A (010)-oriented surface of Al2Ga3NP4 (Cm) (3.7-Å-thick slab) was studied in DFT-LDA, where its ionisation energy equals 6.07 eV. Within GGA-PBEsol, Ga2IrCr (Fm-3m) is found to have an elastic Debye temperature θ_D of 310.8 K. Within v2-sregTM, a (001) thin film of AuLa (thickness ≈ 9 Å) is found to have an electronic DOS in a window of about ±0.2 eV centered on the Fermi energy of 1.061 states/eV per atom. Ti2ZrHfN4 (R-3m) was studied in GGA-PBEsol, where its electronic DOS in a window of about ±0.4 eV centered on the Fermi energy equals 0.375 states/eV per atom.